Task: estimate the HSE06 result for Ca2SiS4 (calcium thiosilicate) (P21/m, monoclinic) (on the lattice of Sr2SiS4).
Answer: effective mass of electrons 0.86 m_0

Task: estimate the HSE06+D3(BJ) result for NbI5 (niobium(V) iodide) (P-1, triclinic) (at 4 GPa) (remark: doubtful).
Answer: effective mass of electrons 1.32 m_0

Q: What does HSE06 give for B3 beryllium monosulfide (+1.5% biaxial strain in the (111) plane, other dimensions held)?
A: The effective mass of electrons is 0.36 m_0.

Q: What does GLLB-SC give for Sn4Te3SeH4I4 (R3m, rhombohedral)?
A: The effective mass of electrons is 0.58 m_0.

Task: estimate the SCAN result for Mg3Cd2S2Te3 (Cm, monoclinic).
Answer: effective mass of electrons 0.19 m_0

Q: What does r2SCAN give for the rubidium vanadium nitride RbVN2 (Fd-3m, cubic) (on the lattice of CsVN2)?
A: The effective mass of electrons is 0.25 m_0.

Q: What does r²SCAN+rVV10 give for C24H15F6O8BiS8 (P-1, triclinic)?
A: The effective mass of electrons is 2.37 m_0.

Q: What does LDA give for C16H10ZnN4S4 (C2) (+2% biaxial strain in the (010) plane, other dimensions held) (remark: doubtful)?
A: The effective mass of electrons is 2.83 m_0.

Q: What does r2SCAN give for NaAlSiTe4 (I-4, tetragonal)?
A: The effective mass of electrons is 1.79 m_0.

Task: estimate the HSE06 result for Li2BaSiO4 (I-42m) (+1% biaxial strain in the (100) plane).
Answer: effective mass of electrons 0.51 m_0

Task: estimate the WC result for orthorhombic ZnSnN2 (Pna21) (remark: doubtful: the gap is so narrow that the bands may be inverted).
Answer: effective mass of electrons 0.04 m_0

Task: estimate the HSE06 result for the francium potassium bromide Fr3KBr4 (Cmmm, orthorhombic) (-1.5% uniaxial strain along [010]).
Answer: effective mass of electrons 0.35 m_0

Task: estimate the TASK result for C14H10P4 (P-1, triclinic).
Answer: effective mass of electrons 1.21 m_0

Task: estimate the MN15-L result for SrPb2Te3 (P-3m1).
Answer: effective mass of electrons 0.20 m_0

Task: estimate the PBEsol result for LuOF (lutetium oxide fluoride) (R-3m, rhombohedral) (on the lattice of TbOF).
Answer: effective mass of electrons 0.39 m_0

Q: What does vdW-DF-C09 give for YAlCO (R-3m, rhombohedral) (-0.8% uniaxial strain along [11-20]) (remark: doubtful)?
A: The effective mass of electrons is 0.36 m_0.

Task: estimate the r2SCAN result for the cadmium mercury zinc sulfide Cd2HgZnS4 (Pm, monoclinic) (-3% biaxial strain in the (001) plane).
Answer: effective mass of electrons 0.14 m_0

Q: What does HSE06+D3 give for C20H16Br2 (P-1, triclinic) (-0.75% biaxial strain in the (001) plane)?
A: The effective mass of electrons is 1.68 m_0.

Task: estimate the mTASK result for the cesium indium bismuth iodide Cs2InBiI6 (R3, rhombohedral) (+2.25% shear strain between [1-100] and [0001]) (remark: doubtful: the cells may differ in a second way, such as a distortion that only some of them made, so their differences needn't come from the stated change).
Answer: effective mass of electrons 0.14 m_0

Task: estimate the r2SCAN result for Rb3SbSeTe3 (R3m, rhombohedral).
Answer: effective mass of electrons 0.60 m_0

Task: estimate the r²SCAN+rVV10+SOC result for C10H8N2 (P21/c, monoclinic).
Answer: effective mass of electrons 4.06 m_0

Q: What does MVS give for La2STeH2 (P-3m1)?
A: The effective mass of electrons is 0.40 m_0.

Task: estimate the LMBJ result for the gold indium gallium sulfide Au2InGaS4 (I-42m, tetragonal).
Answer: effective mass of electrons 0.12 m_0

Q: What does MS2 give for the scandium aluminum bromide ScAlBr6 (Fm-3m, cubic) (on the lattice of ScGaBr6)?
A: The effective mass of electrons is 0.51 m_0.

Q: What does GLLB-SC give for ordered Sr0.75Ca0.25O3 (C2, monoclinic) (+5.4% shear strain between [010] and [001])?
A: The effective mass of electrons is 2.13 m_0.

Task: estimate the LDA result for La2TiN2S2 (I4/mmm, tetragonal) (remark: doubtful: the gap is so narrow that the bands may be inverted).
Answer: effective mass of electrons 0.17 m_0

Q: What does r²SCAN+D3(BJ) give for LaOBr (P4/nmm) (on the lattice of YOBr)?
A: The effective mass of electrons is 0.65 m_0.

Task: estimate the revTPSS result for ordered Hf0.25Zr0.75O2 (C2/m, monoclinic) (on the lattice of HfTi3O8) (remark: doubtful: a control may not isolate what it is meant to, or may not be quite as described).
Answer: effective mass of electrons 0.64 m_0

Task: estimate the PBEsol result for the calcium magnesium molybdenum oxide Ca2MgMoO6 (C2/m, monoclinic).
Answer: effective mass of electrons 1.31 m_0

Q: What does r2SCAN give for CdAl4P4Se (R3m, rhombohedral)?
A: The effective mass of electrons is 0.35 m_0.

Q: What does r2SCAN give for ordered Mg0.5Cd0.5S (P3m1, trigonal) (on the lattice of MgZnS2)?
A: The effective mass of electrons is 0.24 m_0.

Q: What does r2SCAN give for the lutetium scandium aluminum oxide Lu2ScAlO6 (C2/m, monoclinic) (+3% uniaxial strain along [010])?
A: The effective mass of electrons is 0.64 m_0.